Within r2SCANh, GaPbIO6 (P312) is found to have an E_form of -1.06 eV/atom.
TiVN2 (I41/amd) (no spin) was studied in r²SCAN, where its E_form equals -1.54 eV/atom.
Within r2SCAN+rVV10, PbTl4Se3 (P4/ncc) is found to have an E_form of -0.49 eV/atom.
Co4Mn3 (R-3) was studied in r²SCAN, where its E_form equals -0.13 eV/atom.